First-principles data

formula & case & functional & remark & result \\
\hline
aqueous cleavage of the Si-Ge bond of Si(OSiH3)3-GeH3 (a cluster model of SiGe under its native oxide) by water & 3 further explicit waters, in pure water, associative path & r2SCAN-D4/SMD//B3LYP-D4 & this method missed its lab check; in ωB97M-V/SMD it lies below a neighboring minimum, so is no barrier from that side & free energy of the third activated complex (H transfer) relative to the sum of the individual reactant free energies at 25 °C 30.7 kJ/mol \\
the aqueous cleavage of the Si-O bond of Si(OH)3-OSiH3 (a cluster model of SiO2) by two HF & 3 further explicit waters, etchant at 1 mol/L, its parts already together, associative path & DLPNO-CCSD(T)/CBS//B3LYP-D4 plus ωB97M-V/SMD solvation & this method missed its lab check; in ωB97M-V/SMD it lies below a neighboring minimum, so is no barrier from that side & free energy of the third transition state (Si-O bond breaking) with respect to the isolated reactants at 25 °C 44.2 kJ/mol \\
HF$_{2}$⁻-mediated Si–O bond breaking with NH$_{4}$⁺ participation in the SiO$_{2}$ model compound Si(OH)F$_{2}$-OSiH$_{3}$ in water & 3 further explicit waters, etchant at 1 mol/L, its parts already together, associative path & ωB97M-V/C-PCM//B3LYP-D4 & this method missed its lab check; in ωB97M-V/SMD it lies below a neighboring minimum, so is no barrier from that side & Gibbs free energy change at 25 °C from the separated reactants to the third transition state (2 H transfers) 16.4 kJ/mol; relative Gibbs energy of TS4 (hydrogen transfer, 25 °C, separated reactants taken as zero) 12.0 kJ/mol \\
water-induced Si–O bond rupture in the HSQ model compound SiH$_{2}$(OSiH$_{3}$)–OSiH$_{3}$ in aqueous media & 3 further explicit waters, in pure water, associative path & PBE0-D3(BJ)/SMD//B3LYP-D4 & this method missed its lab check; in ωB97M-V/SMD it lies below a neighboring minimum, so is no barrier from that side & ΔG‡ for Si-O cleavage with H transfer via TS3 measured from the separated reactants at 25 °C 62.2 kJ/mol \\
breaking of the Si-Ge bond in a cluster model of SiGe, Si(OH)$_{3}$-GeH$_{3}$, on reaction with HF$_{2}$⁻ in the aqueous phase & 3 further explicit waters, etchant at 1 mol/L, associative path & LC-ωPBE-D3(BJ)/SMD//B3LYP-D4 & this method missed its lab check; in ωB97M-V/SMD it lies below a neighboring minimum, so is no barrier from that side & free energy of the third activated complex (H transfer) relative to the sum of the individual reactant free energies at 25 °C 33.6 kJ/mol \\
aqueous Si(OSiH$_{3}$)(OH)$_{2}$-OH + HF reaction (Si–O cleavage, SiO$_{2}$ cluster model) & 3 further explicit waters, etchant at 1 mol/L, associative path & ωB97M-V/C-PCM//B3LYP-D4 & this method missed its lab check & free energy of the third transition state (Si-O bond breaking) with respect to the isolated reactants at 25 °C 25.7 kJ/mol; Gibbs free energy change from the separated reactants to the product complex at 25 °C -4.8 kJ/mol \\
breaking of the silicon-silicon bond in SiH(SiH$_{3}$)(OH)-SiH$_{3}$ (a molecular model of silicon) by the F⁻ ion in water & 3 further explicit waters, etchant at 1 mol/L, associative path & PBE0-D3(BJ)/SMD//B3LYP-D4 & this method missed its lab check; in ωB97M-V/SMD it lies below a neighboring minimum, so is no barrier from that side & free energy of the third activated complex (H transfer) relative to the sum of the individual reactant free energies at 25 °C 51.0 kJ/mol \\
reaction of H$_{3}$PO$_{4}$ with Ge(OH)$_{3}$–OSiH$_{3}$ (model compound for oxidized SiGe) that cleaves the Ge–O linkage in aqueous solution & 3 further explicit waters, etchant at 1 mol/L, associative path & ωB97M-V/C-PCM//B3LYP-D4 & this method missed its lab check; in ωB97M-V/SMD it lies below a neighboring minimum, so is no barrier from that side & free energy of the third transition state (Ge-O bond breaking) with respect to the isolated reactants at 25 °C 29.3 kJ/mol \\
oxidative attack by H$_{2}$O$_{2}$ on the Ge–H bond of GeF$_{3}$-H in water & 3 further explicit waters, etchant at 1 mol/L, multistep oxidation & ωB97M-V/SMD//B3LYP-D4 & this method missed its lab check; probably too high, as this functional overestimates saddles with a long O-O bond & Gibbs energy of the third transition state relative to the separated reactants (H-O forms, Ge-H breaks and O-O breaks, 25 °C) 109.7 kJ/mol \\
cleavage of the Si–N bond of the silicon nitride cluster model Si(NH$_{2}$)$_{3}$-NH$_{2}$ by H$_{3}$PO$_{4}$ in aqueous solution & 3 further explicit waters, etchant at 1 mol/L, associative path & ωB97M-V/SMD//B3LYP-D4 & this method missed its lab check & Gibbs free energy of TS3 (Si-O bond formation) relative to the separated reactants at 25 °C -41.7 kJ/mol; ΔG of adduct intermediate IM4 with respect to the separate reactants at 25 °C -76.9 kJ/mol; TS4 Gibbs energy ΔG referenced to the separate reactants at 25 °C (Si–N bond rupture) -44.7 kJ/mol; Gibbs free energy change from the separated reactants to the product complex at 25 °C -79.8 kJ/mol \\
the aqueous cleavage of the Si-O bond of Si(OH)3-OC2H5 (a cluster model of deposited SiO2) by HF2⁻ & 3 further explicit waters, etchant at 1 mol/L, associative path & LC-ωPBE-D3(BJ)/SMD//B3LYP-D4 & this method missed its lab check; in ωB97M-V/SMD it lies below a neighboring minimum, so is no barrier from that side & free energy of the third transition state (Si-O bond breaking) with respect to the isolated reactants at 25 °C 29.4 kJ/mol \\
aqueous hydrolysis of the silicon–nitrogen bond by H2O in silicon nitride modeled as the Si(NH$_{2}$)$_{2}$F-NHSiH$_{3}$ cluster & 2 further explicit waters, in pure water, associative path & DLPNO-CCSD(T)/CBS//B3LYP-D4 plus ωB97M-V/SMD solvation & this method missed its lab check; in ωB97M-V/SMD it lies below a neighboring minimum, so is no barrier from that side & free energy of the third activated complex (H transfer) relative to the sum of the individual reactant free energies at 25 °C 35.0 kJ/mol; relative Gibbs energy of TS4 (hydrogen transfer, 25 °C, separated reactants taken as zero) 34.6 kJ/mol \\
the aqueous cleavage of the Si-Si bond of Si(GeH3)2(OH)-SiH3 (a cluster model of SiGe) by F⁻ & 3 further explicit waters, etchant at 1 mol/L, associative path & PBE0-D3(BJ)/SMD//B3LYP-D4 & this method missed its lab check; in ωB97M-V/SMD it lies below a neighboring minimum, so is no barrier from that side & free energy of the third activated complex (H transfer) relative to the sum of the individual reactant free energies at 25 °C 55.0 kJ/mol \\
the aqueous cleavage of the Si-N bond of Si(NH2)3-NH2 (a cluster model of silicon nitride) by water (helped by H3PO4) & 3 further explicit waters, etchant at 1 mol/L, associative path & ωB97M-V/C-PCM//B3LYP-D4 & this method missed its lab check; in ωB97M-V/SMD it lies below a neighboring minimum, so is no barrier from that side & Gibbs free energy change at 25 °C from the separated reactants to the third transition state (2 H transfers) -2.6 kJ/mol \\